First-principles data

Crystal, Case, Method, Remark, Result
gas-phase abstraction from Ni(dmap)2 by atomic H to form Ni(CH3N(CH2)CH2CH(CH3)O)(dmap) and H2, dmap: 1-dimethylamino-2-propoxide, PW6B95-D3(BJ)//ωB97X-D3(BJ) (ωB97X-V for some structures), the same calculation in ωB97M-V missed its lab check on transition metals' reaction enthalpies; spin-contaminated, reaction enthalpy at 298 K -66.8 kJ/mol
gas-phase reaction between WO2Cl2 and BH3 yielding the addition product WH(O)(BH2O)Cl2, -, ωB97M-V//ωB97X-D3(BJ), not checked against measurements, reaction enthalpy at 298 K -99.4 kJ/mol; Gibbs energy of reaction at 100 °C and 1 bar -50.6 kJ/mol; Gibbs energy of reaction at 200 °C and 1 bar -37.0 kJ/mol; Gibbs energy of reaction at 300 °C and 1 bar -23.5 kJ/mol; Gibbs energy of reaction at 400 °C and 1 bar -10.0 kJ/mol
gas-phase reaction between MoO2Br2 and SiH2Cl2 yielding the addition product MoO(SiH2ClO)Br2Cl, -, ωB97M-V//ωB97X-D3(BJ), not checked against measurements, reaction enthalpy at 298 K -13.9 kJ/mol; Gibbs energy of reaction at 100 °C and 1 bar 49.9 kJ/mol; Gibbs energy of reaction at 200 °C and 1 bar 68.1 kJ/mol; Gibbs energy of reaction at 300 °C and 1 bar 86.2 kJ/mol; Gibbs energy of reaction at 400 °C and 1 bar 104.3 kJ/mol
protonolysis reaction MoCl5 + CH3CH(CH3)OH → Mo(CH3CH(CH3)O)Cl4 + HCl in the gas phase, -, r²SCAN-D4//ωB97X-D3(BJ), the same calculation in ωB97M-V missed its lab check on transition metals' reaction enthalpies, reaction enthalpy at 298 K -52.5 kJ/mol
gas-phase reaction GeMe4 + H2S → GeMe3(SH) + CH4, -, ωB97M(2)//PBE0-D3(BJ), not checked against measurements, reaction enthalpy at 298 K -69.7 kJ/mol
the gas-phase reaction cyclo[C(CH3)(SiCl3)CHCHCHCH] → MeCp + SiCl3, -, r²SCAN-D4//PBE0-D3(BJ), not checked against measurements, reaction enthalpy at 298 K 262.4 kJ/mol
gas-phase protolysis Rh(cod)Cp + HCl → Rh(cod)Cl + CpH, "cod: 1,5-cyclooctadiene", PBE0-D3(BJ)//ωB97X-D3(BJ), the same calculation in ωB97M-V missed its lab check on transition metals' reaction enthalpies, reaction enthalpy at 298 K 74.4 kJ/mol
gas-phase reaction Al(N(CH3)2)2(MeCp) → Al(MeCp) + CH3N(CH3)N(CH3)CH3, -, ωB97M-V//PBE0-D3(BJ), not checked against measurements, reaction enthalpy at 298 K 259.7 kJ/mol